HSE06 hybrid DFT predicts that stannite-type CuZn2InS4 (+1.6% uniaxial deformation along [110]) has a calculated minimum vertical band gap of 2.027 eV, an E(ε) − E(0) of 1.357 meV per atom and a tension-positive uniaxial stress of 1.305 GPa.